The reaction O-H* + Ru(EtCp)2 → O-Ru(EtCp)* + EtCpH (Ru(EtCp)2 = bis(ethylcyclopentadienyl)ruthenium) at a full inhibitor layer of methanesulfonic acid (bound by MeSO3H + OH* → CH3SO3* + H2O; 0.7 per nm²) on methylated a-SiO2 representing SiOCH, with surface densities of 2.8 nm⁻² for Si-CH3 and 1.4 nm⁻² for OH (supercell area of 1.45 nm²) was studied in rev-vdW-DF2//r²SCAN+rVV10 (remark: not checked against measurements; one patch of a glass that a learned potential made; the slab may have a lower form), where its transition-state energy (relative to the separated reactants) equals 1.80 eV, its activation barrier (from the adsorbed state) equals 2.39 eV, its shift of the transition-state energy by the inhibitor (inhibited less uninhibited surface, each at its best site) equals 0.59 eV, its reaction energy (from the separated reactants to the adsorbed products) equals 1.00 eV and its reaction energy (from the separated reactants to the separated products) equals 2.37 eV.